Simulation summary

formula; system; theory; remark; result
oxygen vacancy with incorporated nitrogen near the interface between amorphous SiO2 and the amorphous InGaZnO4 beneath it; in the amorphous InGaZnO4, 2.2 Å away from interface 1; HSE06 hybrid DFT; "one site in one model; this method missed its lab check"; A_iso(14N) of the atom with the highest spin population, q = +4 47.0 MHz
C dangling bond (backed by three Si) with added NH2 near the interface of SiO2 on the polar faces of 4H-SiC; depth 0.9 Å in the 4H-SiC, SiO2 on C-face (000-1), interface 2; HSE06 hybrid DFT; "one site in one model; this method missed its lab check"; A_iso(14N) of the atom with the highest spin population, q = +1 27.1 MHz
twofold-coordinated N with a dangling bond (bonded to two Si) near the Si2N2O/Si(001) interface; in the amorphous Si2N2O, 4.7 Å away from interface 2; HSE06 hybrid DFT; "one site in one model; this method missed its lab check"; A_iso(14N) of the atom with the highest spin population, q = 0 22.2 MHz
N on O's site with added F near the interface of amorphous Al2O3 on amorphous InGaZnO4; 2.5 Å into the amorphous InGaZnO4 from interface 1; HSE06 hybrid DFT; "one site in one model; this method missed its lab check"; A_iso(14N) of the atom with the highest spin population, q = +1 33.9 MHz